Calculated properties

- Ca$_3$Pd$_2$Sn$_3$ (C2/m): r2SCAN lightness in the CIE L*a*b* color space 78, color coordinate a* 2, b* (CIELAB color) 8, chroma (C*$_{ab}$) 8
- Mg$_4$NbRh$_5$ (P4/mmm): r2SCAN lightness in the CIE L*a*b* color space 78, color coordinate a* -3, b* (CIELAB color) 3, chroma (C*$_{ab}$) 4
- Zr$_3$NiGe$_3$ (C2/m): r2SCAN lightness in the CIE L*a*b* color space 75, color coordinate a* 1, b* (CIELAB color) 3, chroma (C*$_{ab}$) 3
- CaPt3Al6 (P21/m): r2SCAN lightness in the CIE L*a*b* color space 76, color coordinate a* 3, b* (CIELAB color) 9, chroma (C*$_{ab}$) 9
- LaCuGe$_2$ (Cmcm): r2SCAN lightness in the CIE L*a*b* color space 79, color coordinate a* 0.00, b* (CIELAB color) 5, chroma (C*$_{ab}$) 5
- TiZnSn (Amm2): r2SCAN lightness in the CIE L*a*b* color space 77, color coordinate a* -2, b* (CIELAB color) 3, chroma (C*$_{ab}$) 4
- CeCr$_2$Al$_{20}$ (Fd$\bar{3}$m): r2SCAN lightness in the CIE L*a*b* color space 86, color coordinate a* 0.00, b* (CIELAB color) 5, chroma (C*$_{ab}$) 5
- La$_4$PdS$_7$ (C2/m): r2SCAN lightness in the CIE L*a*b* color space 56, color coordinate a* 1, b* (CIELAB color) -6, chroma (C*$_{ab}$) 6
- SrRuZnP (P4/nmm): r2SCAN lightness in the CIE L*a*b* color space 76, color coordinate a* -3, b* (CIELAB color) 11, chroma (C*$_{ab}$) 11
- Ti$_3$CoNi$_2$ (P4/mmm): r2SCAN lightness in the CIE L*a*b* color space 72, color coordinate a* -1, b* (CIELAB color) -8, chroma (C*$_{ab}$) 8
- YSn$_2$Ge (P4/mmm): r2SCAN lightness in the CIE L*a*b* color space 87, color coordinate a* 0.00, b* (CIELAB color) 1, chroma (C*$_{ab}$) 1
- CoGa3 (Cmcm): r2SCAN lightness in the CIE L*a*b* color space 81, color coordinate a* 2, b* (CIELAB color) -1, chroma (C*$_{ab}$) 2